At the transition-state theory on ωB97M-V//r2SCAN+rVV10 level, H2O adsorbed on a full inhibitor layer of trichloro(propyl)silane (bound by Si(nPr)Cl3 + H* → SiC3H7Cl2* + HCl; 2.5 per nm²) on amorphous HfO$_{2}$ with 6.7×10¹⁴ OH/cm² (lateral cell area: 1.19 nm²) (remark: r2SCAN+rVV10 missed its lab check on layers' densities and losses; one patch of a glass that a learned potential made) shows an Arrhenius E$_{des}$ for intact molecular desorption at 250 °C of 0.69 eV, a log10 of the molecular desorption rate constant in s⁻¹ at 150 °C of 7.7, a log10 of the molecular desorption rate constant in s⁻¹ at 250 °C of 9.3, a log10 of the molecular desorption rate constant in s⁻¹ at 350 °C of 10.4 and a log10 of the molecular desorption rate constant in s⁻¹ at 450 °C of 11.1.